Computed values

compound	system	method	remark	result
inward diffusion of C at the Si/Ti-terminated TiSi(210) surface	axes b < c < a, 1.0 C atoms/nm², from its most stable site up to 2.15 Å deep to that 2.15 to 4.3 Å deep	r²SCAN+rVV10 on rescaled rev-vdW-DF2 geometries	not checked against measurements; a host atom moved far off its site	overall barrier (without zero-point energy) 1.86 eV
Ge(111) terminated with one H per outermost Ge atom	etch step (*Ge)SiH2Cl + H(g) → *Ge• + SiH3Cl(g) (H• breaking the last Si-Ge back bond, from the Si side), periodic surface cell, 1.25 nm² in area	HSE06-D3(BJ)//r²SCAN+rVV10 with a ωB97M-V cluster correction	r2SCAN+rVV10 missed its lab check on barriers; no saddle was found; semilocal DFT tends to lower or remove radicals' barriers	overall barrier (largest rise from any state to a later one, desorption included) 0.34 eV